Simulation summary

RPBE run on Mo2C (Pbcn, #60), ζ-Fe2N-type (a < c < b), shear on the (100) plane in the [001] direction, all other stress components relaxed finished: true shear stress (at 1.4% shear strain) = 2.33 GPa, true shear stress (at 3.5% shear strain) = 5.77 GPa, true shear stress (at 7% shear strain) = 11.1 GPa, true shear stress (at 10.5% shear strain) = 15.7 GPa, true shear stress (at 14% shear strain) = 19.1 GPa, true shear stress (at 15.8% shear strain) = 19.9 GPa
PBEsol run on CdS (P6_3mc, #186), wurtzite, (0001)[2-1-10] shear, all other stress components relaxed finished: true shear stress (at 1.4% shear strain) = 0.21 GPa, true shear stress (at 3.5% shear strain) = 0.53 GPa, true shear stress (at 7% shear strain) = 1.03 GPa, true shear stress (at 10.5% shear strain) = 1.51 GPa, true shear stress (at 14% shear strain) = 1.93 GPa, true shear stress (at 17.5% shear strain) = 2.29 GPa
PBEsol run on ZnS (F-43m, #216), pure shear stress on the (111) plane in the [11-2] direction finished: true shear stress (at 42% shear strain) = 5.21 GPa, true shear stress (at 45.5% shear strain) = 5.39 GPa, true shear stress (at 49% shear strain) = 5.47 GPa, true shear stress (at 50.9% shear strain) = 5.50 GPa, true shear stress (at 52.5% shear strain) = 5.49 GPa, true shear stress (at 54.2% shear strain) = 5.40 GPa
RPBE run on InAs (F-43m, #216), pure shear stress on the (110) plane in the [001] direction finished: true shear stress (at 1.4% shear strain) = 0.47 GPa, true shear stress (at 3.5% shear strain) = 1.12 GPa, true shear stress (at 7% shear strain) = 2.24 GPa, true shear stress (at 10.5% shear strain) = 3.33 GPa, true shear stress (at 14% shear strain) = 4.37 GPa, true shear stress (at 17.5% shear strain) = 5.31 GPa